Computed values

Crystal, Space group, Functional, Remark, Result
tetragonal TiGa₂Al, I4̄m2, SevenNet-l3i5 (machine-learned potential), -, VRH shear modulus G 36.38 GPa; modulus of elasticity (Hill average) 98.26 GPa; stiffness matrix element C11 153.4 GPa; stiffness matrix element C12 117.3 GPa; stiffness matrix element C13 72.25 GPa; stiffness matrix element C33 160.3 GPa
monoclinic As₃PTe₆, Cm, PET-MAD-S 1.6+D3(BJ) (machine-learned potential), -, VRH shear modulus G 17.10 GPa; modulus of elasticity (Hill average) 40.67 GPa; max. Γ phonon freq. (computed cell) 285.2 cm-1; enthalpy of mixing ΔH_mix from the C2/m end members As₂Te₃ and P₂Te₃ 2.626 meV/atom; Poisson's ratio (Hill) 0.189
cubic HfAuAl, F4̄3m, r²SCAN, -, VRH shear modulus G 67.44 GPa; modulus of elasticity (Hill average) 173.8 GPa; stiffness matrix element C11 207.2 GPa; stiffness matrix element C12 101.9 GPa; stiffness matrix element C44 79.55 GPa
SrAl2P2, R-3m, PBEsol+D3(BJ), -, VRH shear modulus G 43.52 GPa; modulus of elasticity (Hill average) 108.1 GPa; stiffness matrix element C11 141.6 GPa; stiffness matrix element C12 33.64 GPa; stiffness matrix element C13 38.74 GPa; stiffness matrix element C33 124.6 GPa
orthorhombic MgAlAsO, Pca2₁, MACE-MPA-0 (machine-learned potential), -, VRH shear modulus G 22.69 GPa; modulus of elasticity (Hill average) 61.73 GPa; max. Γ phonon freq. (computed cell) 559.6 cm-1; Poisson's ratio (Hill) 0.361; polycrystalline P-wave velocity 5.494 km s⁻¹; transverse elastic wave velocity in the polycrystal 2.565 km s⁻¹
CaAl2Ga2O7, P-1, SevenNet-0 (machine-learned potential), -, VRH shear modulus G 39.14 GPa; modulus of elasticity (Hill average) 104.4 GPa; max. Γ phonon freq. (computed cell) 831.2 cm-1; enthalpy of mixing ΔH_mix from the C2/c end members CaGa₄O₇ and CaAl₄O₇ -0.957 meV/atom; Poisson's ratio (Hill) 0.334; polycrystalline P-wave velocity 6.637 km s⁻¹
orthorhombic TaAu, Cmcm, PET-OMat-S (machine-learned potential), -, VRH shear modulus G 45.99 GPa; modulus of elasticity (Hill average) 127.5 GPa; Poisson's ratio (Hill) 0.386; polycrystalline P-wave velocity 3.739 km s⁻¹; transverse elastic wave velocity in the polycrystal 1.609 km s⁻¹; Debye temperature from elastic constants 207.8 K
monoclinic Mg₂Cd₂Te₃S, Pm, PET-MAD-S 1.6 (machine-learned potential), -, VRH shear modulus G 8.99 GPa; modulus of elasticity (Hill average) 23.66 GPa; max. Γ phonon freq. (computed cell) 319.0 cm-1; enthalpy of mixing ΔH_mix from the Pm end members MgCdTe₂ and MgCdS₂ 2.912 meV/atom; Poisson's ratio (Hill) 0.317; polycrystalline P-wave velocity 2.827 km s⁻¹
orthorhombic V₄NiPd, Cmmm, SevenNet-l3i5 (machine-learned potential), -, VRH shear modulus G 36.16 GPa; modulus of elasticity (Hill average) 101.8 GPa; Poisson's ratio (Hill) 0.407; polycrystalline P-wave velocity 5.479 km s⁻¹; transverse elastic wave velocity in the polycrystal 2.169 km s⁻¹; Debye temperature from elastic constants 309.0 K
Hf3TaN, Pm-3m, SevenNet-0 (machine-learned potential), -, VRH shear modulus G 47.58 GPa; modulus of elasticity (Hill average) 129.0 GPa; stiffness matrix element C11 249.1 GPa; stiffness matrix element C12 98.79 GPa; stiffness matrix element C44 34.74 GPa; Poisson's ratio (Hill) 0.356
cubic Nb₃Hg, Pm3̄n, SevenNet-0 (machine-learned potential), -, VRH shear modulus G 43.32 GPa; modulus of elasticity (Hill average) 120.2 GPa; stiffness matrix element C11 260.0 GPa; stiffness matrix element C12 137.5 GPa; stiffness matrix element C44 34.25 GPa; Poisson's ratio (Hill) 0.388
trigonal CoAuSn₂, P3̄m1, MACE-MPA-0 (machine-learned potential), -, VRH shear modulus G 39.01 GPa; modulus of elasticity (Hill average) 103.3 GPa; stiffness matrix element C11 144.8 GPa; stiffness matrix element C12 75.09 GPa; stiffness matrix element C13 63.76 GPa; stiffness matrix element C33 189.8 GPa
monoclinic AlGa₃PAsSb₂, Pm, SevenNet-0 (machine-learned potential), -, VRH shear modulus G 19.34 GPa; modulus of elasticity (Hill average) 51.46 GPa; max. Γ phonon freq. (computed cell) 355.1 cm-1; enthalpy of mixing ΔH_mix from the Amm2 end members Ga₄PAsSb₂ and Al₄PAsSb₂ -4.526 meV/atom; Poisson's ratio (Hill) 0.330; H_V (empirical estimate) 2.920 GPa
Ba2SiS4, P21/m, PET-OMat-S (machine-learned potential), -, VRH shear modulus G 12.96 GPa; modulus of elasticity (Hill average) 33.30 GPa; Poisson's ratio (Hill) 0.284; polycrystalline P-wave velocity 3.444 km s⁻¹; transverse elastic wave velocity in the polycrystal 1.890 km s⁻¹; Debye temperature from elastic constants 206.2 K
trigonal Ca₂LaO₃, P3̄m1, MACE-MPA-0 (machine-learned potential), -, VRH shear modulus G 66.67 GPa; modulus of elasticity (Hill average) 166.0 GPa; stiffness matrix element C11 194.3 GPa; stiffness matrix element C12 51.86 GPa; stiffness matrix element C13 66.00 GPa; stiffness matrix element C33 224.7 GPa
pseudocubic Si₃P₄, P4̄3m, PBEsol, -, VRH shear modulus G 56.07 GPa; modulus of elasticity (Hill average) 134.3 GPa; stiffness matrix element C11 128.3 GPa; stiffness matrix element C12 47.09 GPa; stiffness matrix element C44 69.59 GPa; Poisson's ratio (Hill) 0.198
orthorhombic Zr₂AuAg, Pmm2, PET-OMat-S (machine-learned potential), -, VRH shear modulus G 31.47 GPa; modulus of elasticity (Hill average) 86.33 GPa; Poisson's ratio (Hill) 0.371; polycrystalline P-wave velocity 3.885 km s⁻¹; transverse elastic wave velocity in the polycrystal 1.757 km s⁻¹; Debye temperature from elastic constants 217.9 K
trigonal PbRe₂O₆, P3̄1m, PBEsol, doubtful, VRH shear modulus G 36.06 GPa; modulus of elasticity (Hill average) 96.29 GPa; stiffness matrix element C11 199.5 GPa; stiffness matrix element C12 122.1 GPa; stiffness matrix element C13 70.69 GPa; stiffness matrix element C33 84.09 GPa
monoclinic VNbAs₂P₂, Cm, r²SCAN, -, VRH shear modulus G 105.7 GPa; modulus of elasticity (Hill average) 254.5 GPa; Poisson's ratio (Hill) 0.204; polycrystalline P-wave velocity 6.804 km s⁻¹; transverse elastic wave velocity in the polycrystal 4.151 km s⁻¹; Debye temperature from elastic constants 541.2 K
rhombohedral Mg₃ZnTi₂O₈, R3̄m, SevenNet-l3i5 (machine-learned potential), -, VRH shear modulus G 63.10 GPa; modulus of elasticity (Hill average) 165.9 GPa; stiffness matrix element C11 239.8 GPa; stiffness matrix element C12 105.7 GPa; stiffness matrix element C13 100.4 GPa; stiffness matrix element C33 247.2 GPa
monoclinic Ca₄PCl₅, C2/m, r²SCAN, -, VRH shear modulus G 15.26 GPa; modulus of elasticity (Hill average) 38.01 GPa; Poisson's ratio (Hill) 0.245; polycrystalline P-wave velocity 4.508 km s⁻¹; transverse elastic wave velocity in the polycrystal 2.619 km s⁻¹
orthorhombic BaSrFe₄P₂As₂, Amm2, PET-OMat-S (machine-learned potential), -, VRH shear modulus G 44.86 GPa; modulus of elasticity (Hill average) 112.3 GPa; max. Γ phonon freq. (computed cell) 396.8 cm-1; enthalpy of mixing ΔH_mix from the I4mm end members SrFe₂PAs and BaFe₂PAs 9.417 meV/atom; Poisson's ratio (Hill) 0.252; polycrystalline P-wave velocity 4.750 km s⁻¹
orthorhombic YAuSSe, Cmm2, PBEsol, -, VRH shear modulus G 29.12 GPa; modulus of elasticity (Hill average) 76.40 GPa; Poisson's ratio (Hill) 0.312; polycrystalline P-wave velocity 3.755 km s⁻¹; transverse elastic wave velocity in the polycrystal 1.965 km s⁻¹
triclinic NaInP₂Se₃S₃, P1, rVV10, -, VRH shear modulus G 13.31 GPa; modulus of elasticity (Hill average) 33.89 GPa; Poisson's ratio (Hill) 0.273
tetragonal Sr₃CaLi₂, P4/mmm, SevenNet-0 (machine-learned potential), -, VRH shear modulus G 5.92 GPa; modulus of elasticity (Hill average) 15.12 GPa; stiffness matrix element C11 20.26 GPa; stiffness matrix element C12 5.21 GPa; stiffness matrix element C13 8.92 GPa; stiffness matrix element C33 14.87 GPa
trigonal Sc₃As₂Bi, P3̄m1, MACE-MPA-0 (machine-learned potential), -, VRH shear modulus G 42.01 GPa; modulus of elasticity (Hill average) 106.4 GPa; stiffness matrix element C11 127.1 GPa; stiffness matrix element C12 41.21 GPa; stiffness matrix element C13 57.60 GPa; stiffness matrix element C33 115.8 GPa
trigonal Cd₂HgZnTe₄, P3m1, LDA, -, VRH shear modulus G 16.30 GPa; modulus of elasticity (Hill average) 43.83 GPa; stiffness matrix element C11 68.50 GPa; stiffness matrix element C12 37.47 GPa; stiffness matrix element C13 31.34 GPa
CoFeB2, Amm2, MACE-MPA-0 (machine-learned potential), -, VRH shear modulus G 150.7 GPa; modulus of elasticity (Hill average) 375.1 GPa; Poisson's ratio (Hill) 0.245; polycrystalline P-wave velocity 7.840 km s⁻¹; transverse elastic wave velocity in the polycrystal 4.557 km s⁻¹; Debye temperature from elastic constants 758.9 K
CaTiIrIn, F-43m, PBEsol, -, VRH shear modulus G 36.30 GPa; modulus of elasticity (Hill average) 99.25 GPa; stiffness matrix element C11 167.5 GPa; stiffness matrix element C12 102.7 GPa; stiffness matrix element C44 39.17 GPa
orthorhombic YRhNi, Imma, PET-OMat-S (machine-learned potential), -, VRH shear modulus G 49.67 GPa; modulus of elasticity (Hill average) 132.2 GPa; Poisson's ratio (Hill) 0.331; polycrystalline P-wave velocity 4.850 km s⁻¹; transverse elastic wave velocity in the polycrystal 2.438 km s⁻¹; Debye temperature from elastic constants 319.1 K
tetragonal Rb₂HgSiSe₄, I4̄2m, PBEsol, -, VRH shear modulus G 9.93 GPa; modulus of elasticity (Hill average) 25.95 GPa; stiffness matrix element C11 37.51 GPa; stiffness matrix element C12 12.90 GPa; stiffness matrix element C13 8.85 GPa
hexagonal Ti₄InSiN₂, P6̄m2, PET-OMat-S (machine-learned potential), -, VRH shear modulus G 92.03 GPa; modulus of elasticity (Hill average) 229.5 GPa; stiffness matrix element C11 253.3 GPa; stiffness matrix element C12 86.38 GPa; stiffness matrix element C13 102.2 GPa; stiffness matrix element C33 273.4 GPa